formula, space group, system, method, remark, result
diffusion of the Si vacancy along the Σ5 (210)[001] symmetric tilt grain boundary in fluorite NiSi2, -, -, RPBE, not checked against measurements, "ΔEm ([001]) 0.76 eV; ΔEm ([1-20]) 0.76 eV; excess migration barrier over bulk for the easiest direction -0.44 eV; migration barrier in the easiest direction minus the bulk's, plus the segregation energy -0.56 eV"
hexagonal lanthanum oxide, -, "W interstitial (W_i), most stable configuration on the diffusion path", r²SCAN, not checked against measurements, "P_min (q = +2, EF at VBM), lowest principal value of the elastic dipole tensor Pij (P > 0 for expansion) 5.0 eV; elastic dipole tensor, middle principal component, q = +2, EF at VBM, positive if the defect expands the lattice 5.0 eV; P_max(q = +2, EF = E_VBM), largest eigenvalue of the elastic dipole tensor (positive = expansion) 7.5 eV"
amorphous HfO2 with 6.7 OH per nm², -, "reaction [I]* + Hf(NMe2)4 → NMe2* + [I]Hf(NMe2)3 (Hf(NMe2)4 = tetrakis(dimethylamido)hafnium) at a full inhibitor layer of iodoethane (bound by EtI → C2H5* + I*; 1.7 per nm²), less one molecule per cell,, 1.19 nm² cell, gas at 10 Pa", transition-state theory on optB88-vdW//r²SCAN+rVV10, "not checked against measurements; from a constrained structure, not a true saddle; one patch of a glass that a learned potential made; the constraint may raise the top; with estimated vibrations", base-10 logarithm of the unimolecular rate constant from the adsorbed state in s⁻¹ at 250 °C 0.9
Rh, Fm-3m, "(775) surface, unreconstructed, vicinal to (111)", r²SCAN+rVV10 on rescaled PBEsol geometries, "not checked against measurements; run without spin, though a magnetic state lies lower", surface energy γ 2.8 J m-2
ferroelectric lithium tantalate, "R3c, no. 161", P interstitial (P_i), r²SCAN with HSE06 band edges, a lower state may be missing, "maximum stable charge state, q_max 5 e; lowest value of q among the stable charge states -3 e"
Ruddlesden-Popper Ca2TiO4, -, "(001) film at -2% biaxial strain, space group Pbca", r²SCAN+rVV10, not checked against measurements, "E(strained) − E(stress-free) 23.9 meV per formula unit; average biaxial stress (+ tensile, − compressive) -2.1 GPa"
Al on N's site in a stack of monoclinic HfO2(010) between TiN(001) electrodes with 3.7 more O per nm², -, "2.4 Å from the electrode's outer plane at interface 1, at a site bonded to 5 Ti, 9.4×10¹³ per cm²", LAK, one site in one model; the defect moves or rebonds away from this site; includes a wider rearrangement of the stack; not checked against measurements, formation energy at the electrode's Fermi level (against fcc Al and N2 molecules) 2.34 eV
"surface reaction SiCl3CH3_ads → SiCl2CH3_ads + Cl_ads on CoSi(100), Co/Si termination", -, -, r²SCAN+rVV10//rev-vdW-DF2, the same calculation in rev-vdW-DF2 missed its lab check; DFT didn't follow the whole path; the slab's lower magnetic state isn't used, transition-state energy referenced to the vapor-phase reactant -0.46 eV
"SiMe2(NMe2)2 adsorbed on bare θ-TaN(0001), ending in Ta", -, "intact molecule, surface coverage 1.12 nm^-2", r²SCAN+rVV10, "the surface is metastable, as it has a lower form; at best metastable, as a reacted form is lower in r2SCAN+rVV10", largest-magnitude change in C-H bond length on adsorption (signed) 0.039 angstrom
"Be–Rb pair (neutral atoms, isolated)", -, "lowest electronic state found, relative to the separated-atom limit", scalar-relativistic ωB97M-V, not checked against measurements, E_int at R = 0.35 Å 934.4 eV; E_int at R = 0.4 Å 676.1 eV; E_int at R = 0.45 Å 495.6 eV; E_int at R = 0.5 Å 370.3 eV; E_int at R = 0.6 Å 220.3 eV; E_int at R = 0.7 Å 141.5 eV
V_O defect in the interface region of HfO2 on Si(001), -, "depth 3.8 Å in a-HfO2 from interface 1, top Si(001) face/HfO2, site bound to 4 Hf", HSE, one site in one model; not converged with the cell's size; a lower structure may be missing; this method missed its lab check, effective Hubbard correlation energy U of the defect at charge +1 -0.21 eV
amorphous Si3N4 with 4.3 NH2 and 4.3 NH per nm², -, "reaction N-H* + TiBr4 → N-TiBr3* + HBr, 1.16 nm² cell, gas at 10 Pa", transition-state theory on HSE06-D3(BJ)//r²SCAN+rVV10, r2SCAN+rVV10 missed its lab check on sticking probabilities; its edge-sharing tetrahedra may be unusually reactive; one patch of a glass that a learned potential made; the saddle may be that of another motion; the slab has a lower form, log10 of the reaction probability per surface collision at 250 °C 0.0